DFT results

Cr1 N6 Nb4 Zr1 (space group P3m1, trigonal) by PBEsol → density 8.012 g/cm³, mean distance to the nearest neighbour 2.159 Å, lattice constant a 3.096 Å, lattice constant c 14.95 Å, mean distance from the Cr site to its 6 nearest neighbours 2.081 Å